ordered Sc0.5In1.5TiZnN (No. 69) by DFT-LDA (remark: doubtful: it includes the strain energy of another functional's geometry) => energy of mixing from Sc2TiZnN and In2TiZnN in the P4/mmm structure -23.47 meV/atom